DFT results

formula, symmetry, theory, remark, "computed band gap on the k-point mesh, which may exceed the true gap (0 if below 0.1 eV) [eV]"
Co2CrO5, Cmcm, r2SCAN meta-GGA, -, 0.00
Eu₃Tl₄Si₆, "P3̄m1, no. 164", PBE+U, -, 0.00
Pr3Mn2Sb3O14, R-3m, r2SCAN meta-GGA, 4f levels left out, 0.75
NaLiNiF₄, "P4₁22, no. 91", r2SCAN meta-GGA, -, 3.33
Gd₅Fe₂B₆, "R3̄m, no. 166", PBE+U, -, 0.00
RuFeO₂F₂, "C2/c, no. 15", r2SCAN meta-GGA, -, 0.44
YFe₂B, "P6₂22, no. 180", DFT (PBE), -, 0.00
K₂Mn₄O₉, "P4₂/m, no. 84", PBE+U, -, 0.40
CsKMnO₃, "Cmcm, no. 63", PBE+U, -, 1.06
ErNi₉Ge₂, "I4₁/amd, no. 141", DFT (PBE), 4f levels left out, 0.00
Mg3MnSi2O8, P21/c, PBE+U, -, 3.09
Na₂CoMo₂O₈, "P1̄, no. 2", r2SCAN meta-GGA, -, 1.48
Gd₂MnIn₂Ga₆, "P4/mmm, no. 123", PBE+U, -, 0.00
NaMgCo₆Si₄, "Imm2, no. 44", DFT (PBE), -, 0.00
YV4Ag3O12, C2/m, r2SCAN meta-GGA, -, 0.00
Ta₂Tc₃Fe, "P6₃/mmc, no. 194", DFT (PBE), -, 0.00